Computed values

* Mn2MgO8 (#164), free-standing 2D crystal, 2-layer slab: r2SCAN+rVV10 (remark: doubtful) m_h* (harmonic average over directions) 2.144 m0
* ordered Hf0.5Zr0.5GeO4 (#2): PBEsol m_h* (harmonic average over directions) 1.847 m0, mixing enthalpy with respect to P21/c ZrGeO4 and P21/c HfGeO4 0.572 meV per atom
* BiRu3Ti2Sb (#8): r2SCAN m_h* (harmonic average over directions) 0.591 m0
* ordered GaSe0.5S0.5 (#6), free-standing 2D crystal, 2-layer slab: rVV10 m_h* (harmonic average over directions) 2.266 m0
* GaIn2P2Sb (#119): r2SCAN m_h* (harmonic average over directions) 0.100 m0
* HfZrTiS6 (Cm): r2SCAN+D3(BJ) m_h* (harmonic average over directions) 0.715 m0
* ordered In0.25Al0.625Ga0.125Se0.5S0.5 (#8): r2SCAN+D3(BJ) m_h* (harmonic average over directions) 0.471 m0
* Mo2BaF8 (#71): BEEF-vdW (remark: not the ground state; doubtful) m_h* (harmonic average over directions) 2.859 m0
* Sr5N2S2 (#12): PBEsol m_h* (harmonic average over directions) 2.087 m0, VRH shear modulus G 26.04 GPa, E_VRH 67.08 GPa, Hill-averaged Poisson ratio 0.288, aggregate compressional wave velocity V_P 4.683 km/s, transverse elastic wave velocity in the polycrystal 2.555 km/s
* PbBa2F6 (#71): PBEsol m_h* (harmonic average over directions) 2.998 m0, VRH shear modulus G 24.68 GPa, E_VRH 65.85 GPa, Hill-averaged Poisson ratio 0.334, aggregate compressional wave velocity V_P 4.086 km/s
* K2Sr2Ge2O7 (P-3): mBEEF (remark: doubtful) m_h* (harmonic average over directions) 4.630 m0
* Al2GaBN4 (#82): WC m_h* (harmonic average over directions) 0.618 m0
* Mo2SSe2Te (Cm), sheet, 3 layers: r2SCAN+D3(BJ) m_h* (harmonic average over directions) 1.039 m0
* SnHfSr2O6 (#87): PBEsol (remark: doubtful) m_h* (harmonic average over directions) 2.078 m0
* GaMg2SbN4 (#26): PBEsol (remark: doubtful) m_h* (harmonic average over directions) 1.454 m0
* CuGdO3 (#62): r2SCAN m_h* (harmonic average over directions) 2.552 m0, VRH shear modulus G 61.17 GPa, E_VRH 158.9 GPa, max. atomic spin moment m_s 6.931 Bohr magnetons, Hill-averaged Poisson ratio 0.299, aggregate compressional wave velocity V_P 5.266 km/s
* ordered Mg0.8Zn0.2Se (#160): LDA m_h* (harmonic average over directions) 0.452 m0
* TaRb3S2Se2 (#42): LDA m_h* (harmonic average over directions) 1.159 m0
* ordered LaSe0.75S1.25 (#1): MS1 (remark: doubtful) m_h* (harmonic average over directions) 0.388 m0
* Ga2Te5 (Cmc21), sheet, 2 layers: r2SCAN+D3(BJ) (remark: doubtful) m_h* (harmonic average over directions) 0.453 m0
* Zn5MgSTe4Se (#6): r2SCAN m_h* (harmonic average over directions) 0.283 m0, mixing enthalpy with respect to Pm MgZn5SSe5 and Pm MgZn5STe5 17.16 meV per atom
* GaB3N3P (#156): r2SCAN m_h* (harmonic average over directions) 0.345 m0
* Ge2O3 (#148): mBEEF m_h* (harmonic average over directions) 0.730 m0
* VZrO4F (#12): LDA+U (remark: doubtful) m_h* (harmonic average over directions) 5.023 m0